Computed values

When Sr2La2Cr3SbO12 (C2/m) is calculated with r²SCAN, the formation energy from the elements is -2.87 eV per atom.
When wurtzite GaN is calculated with r²SCAN, the shear modulus G is 114 GPa and the E is 287 GPa. Experimentally, it has a shear modulus of 120 GPa (isotropic average) and a Young's modulus of 308 GPa (single crystal).